DFT results

RuSi (ruthenium monosilicide) (Pm-3m), Pt on the Si site | PBEsol (remark: not checked against measurements) | E_f − E_f,min for Pt sites, Ru-rich limit bounded by zero native defect formation energy: 0.83 eV | E_f − E_f,min for Pt sites, Si-rich limit bounded by zero native defect formation energy: 3.94 eV | defect formation energy relative to the lowest-energy Pt site, with chemical potentials halfway between their extremes: 2.39 eV
CoSi (cobalt monosilicide) (P2_13), Pt on the Si site | PBEsol (remark: not checked against measurements; it's magnetic in only some functionals) | E_f − E_f,min for Pt sites, Co-rich limit bounded by zero native defect formation energy: 0.00 eV | E_f − E_f,min for Pt sites, Si-rich limit bounded by zero native defect formation energy: 3.60 eV | defect formation energy relative to the lowest-energy Pt site, with chemical potentials halfway between their extremes: 1.56 eV
TaSi2 (tantalum disilicide) (P6_222), Pt on the Ta site | r²SCAN (remark: not checked against measurements) | E_f − E_f,min for Pt sites, Ta-rich limit bounded by zero native defect formation energy: 3.54 eV | E_f − E_f,min for Pt sites, Si-rich limit bounded by zero native defect formation energy: 0.00 eV | defect formation energy relative to the lowest-energy Pt site, with chemical potentials halfway between their extremes: 0.42 eV